Computed values

1. gas-phase ligand exchange Ru(Me-amd)2(CO)2 + SiH2Cl2 → Ru(Me-amd)Cl(CO)2 + SiH2ClN(C(CH3)(NCH3))(CH3), Me-amd: N,N'-dimethylacetamidinate: ωB97M-V//ωB97X-D3(BJ) (ωB97X-V for some structures) (remark: not checked against measurements) Gibbs energy of reaction at 300 °C and 1 bar 26.8 kJ/mol, Gibbs energy of reaction at 400 °C and 1 bar 23.1 kJ/mol